First-principles data

Crystal & Symmetry & Case & Theory & Remark & Result \\
\hline
Sc2SbS(11-20) slab & R-3m, No. 166 & t_film = 9.5 Å & HSEsol+SOC & doubtful: it includes the strain energy of another functional's geometry & specific surface energy 1.03 J m-2 \\
Sr2UCoO6 & Fm-3m & - & PBEsol & - & bulk modulus B 139 GPa \\